Calculated properties

| Compound | Symmetry | System | Theory | Remark | Result |
|---|---|---|---|---|---|
| Ta$_{2}$NbP$_{3}$ | P-62m | - | SevenNet-l3i5 (machine-learned potential) | - | shear modulus (Hill average) 122.3 GPa; Young's modulus (Hill average) 304.5 GPa; Poisson's ratio (Hill average) 0.245; longitudinal speed of sound in a polycrystal 6.183 km/s; transverse speed of sound in a polycrystal 3.593 km/s; elastic Debye temperature 471.0 K |
| BaSrTi2O6 | P4/mmm | P4/mmm order with 33% unlike pairs | PBEsol | doubtful: the cells may differ in a second way, such as a distortion that only some of them made, so their differences needn't come from the stated change | volume 12 Å³ per atom |
| TaRuP$_{2}$ | Pmm2 | - | PBE | - | energy of formation -0.6 eV per atom |
| VSiC$_{2}$ | P-4m2 | - | r²SCAN | - | energy of formation 0.0 eV per atom |